DFT results

## the reaction SiI2CH2CHCH2* → CH2CHCH2* + SiI2* on Ni-terminated δ-Ni2Si(100) (axes b < a < c)
harmonic transition-state theory on optB88-vdW//rev-vdW-DF2 results
remark: the same calculation in rev-vdW-DF2 missed its lab check on barriers
log10 of the rate constant of the forward reaction in s⁻¹ at 200 °C: 3.8
log10 of the rate constant of the forward reaction in s⁻¹ at 300 °C: 5.4
log10 of the rate constant of the forward reaction in s⁻¹ at 400 °C: 6.5

## hydrogenated amorphous silicon carbon nitride (SiCN:H) with 39 at.% H (model composition Si$_{36}$N$_{22}$C$_{28}$H$_{54}$), reaction Si-CH3 + H2S → Si-SH + CH4 of one molecule with one Si-CH3 bond, at one 1.85 Å bond picked as typical, with the attacked Si bonded to 1 H, 2 N and 1 C, and the leaving C to 3 H and 1 Si at angles of 110°, 111° and 111° to the bond
r²SCAN on r²SCAN+rVV10 geometries results
remark: barely checked against measurements; the glass is a bond-switching model; probably about 0.2 eV too low, to judge by coupled cluster on molecules
relative TS energy ΔE$_{TS}$ (w.r.t. the gas-phase reactant and guest-free glass): 2.37 eV
activation energy E$_{a}$ from the lowest-energy pre-reaction state at the bond: 2.56 eV

## the reaction MoO2Cl2* + Si* → MoO2Cl* + SiCl* on Si-terminated tetragonal MoSi2(112) precovered with 12.1 O per nm², 1.24 nm² cell
r²SCAN+rVV10//rev-vdW-DF2 results
remark: this method puts whole depositions too far uphill; the surface itself rearranges; an adsorbed state may be short-lived; it may split as it lands; the layer rearranges into a higher form than its reference, and a lower one may exist; the layer rearranges into a lower form than its reference; the layer has a lower arrangement that the search missed; may include a further rebuilding of the surface
ΔE of reaction with adsorbates at infinite separation: 0.15 eV

## the reaction SiH(CH3)3* → Si(CH3)3* + H* on Ir(111)
RPBE//rev-vdW-DF2 results
remark: the path may rise further; it probably has a faster way to split; only an estimate, as no saddle converged; the reactant is unbound in this method, so this means little
E$_{TS}$ − E$_{IS}$, with the adsorbed reactant as initial state: 0.10 eV